Computed values

hybrid DFT (HSE06) gives the neutral point defect Vac<sub>Ru</sub> (14-fold site) in V<sub>2</sub>MoRu<sub>3</sub> (P4/mmm, no. 123) (24-atom supercell, referenced to the pure elements) (remark: doubtful: it includes the strain energy of another functional's geometry) a formation energy of 1.98 eV.

DFT-PBEsol predicts that the neutral point defect V<sub>Pt</sub> (next to 5 Al, 3 Cu and 3 Pt) in Pt<sub>4</sub>Cu<sub>3</sub>Al<sub>3</sub> (P3m1, no. 156) (30-atom supercell, referenced to the pure elements) has a formation energy of 2.30 eV.

hybrid DFT (HSE06) gives the neutral point defect V<sub>S</sub> in ordered CsCuS<sub>0.5</sub>Se<sub>0.5</sub> (Amm2, no. 38) (36-atom supercell, referenced to the pure elements) a formation energy of 3.70 eV.

rVV10 predicts that the neutral point defect Xe<sub>i</sub> in VS<sub>2</sub>N<sub>3</sub>Br<sub>2</sub> (P-1, no. 2) (32-atom supercell, referenced to the pure elements) has a formation energy of 1.42 eV.